Computed values

NbPt3 [Pmmn] by PBE -> density 17.67 g/cm³, energy above competing phases -81 meV/atom, cohesive energy 6.57 eV/atom, states at Fermi level 0.63 per eV per atom
ZnBeB2O5 [P2_1/c], temperature: 300 by Boltzmann equation in r2SCAN -> mean lattice thermal conductivity at 300 K by the Boltzmann equation in r2SCAN 6.27 W/(m K), lattice thermal conductivity in r2SCAN at 300 K in the worst direction 3.75 W/(m K), ratio of the lattice thermal conductivity in r2SCAN at 300 K in the best direction to that in the worst 2.2, mean width of the phonons, as a share of their frequency, in r2SCAN at 300 K 1.5 %, share of the lattice thermal conductivity that is tunnelling between modes at 300 K by the Boltzmann equation in r2SCAN 7 %
BiTe2 [P-3m1] by r2SCAN, from the optical spectrum -> plasma energy of the free electrons 7.19 eV
CaPdPb [P-62m] by r²SCAN -> share of sunlight that a flat surface absorbs 43 %, plasmonic quality −ε1/ε2 at 633 nm 0.00, reflectance at 633 nm 54 %, transmittance of daylight through a film 10 nm thick 24 %, contrast of the reflectance between polarisations at 633 nm 12 points, ratio of the second-greatest to the greatest of the three principal plasma energies 0.78
Si3Cl4F4 [P1] by r2SCAN+rVV10 -> density 2.05 g/cm³, energy above competing phases 56 meV/atom, cohesive energy 4.28 eV/atom
thallium indium disulfide-III by r²SCAN -> static dielectric constant 38.1; vs expt.: TlInS2 (C2/c): static permittivity = 16 (single crystal, along c, approximate, weakly dependent on temperature and frequency)
Pr3Ga5O12 [Ia-3d] by r²SCAN (remark: 4f levels left out) -> calculated band gap 3.75 eV
Bi4SI2 [C2/m] by r2SCAN+D4 -> holes' least distance to the next band, among the states near their edge 0.47 eV, hole mass in the lightest direction 0.11 mₑ, hole mass in the heaviest direction 0.37 mₑ, holes' distance to the next band at their edge 0.57 eV, greatest mass of either carrier in any direction 0.37 mₑ
SnIF [Pmn2_1] by r2SCAN+rVV10 -> formation energy -1.46 eV/atom
Li2Cd3SiAs4 [I-42m] by LAK -> calculated excess of the least direct gap over the band gap in LAK 0.00 eV
LiH2SeI [Pmma] by derived from perturbation theory for the dielectric response (r2SCAN) -> birefringence within the layers 0.118
NaAsSe2 [Cc] by r²SCAN -> static dielectric constant 8.5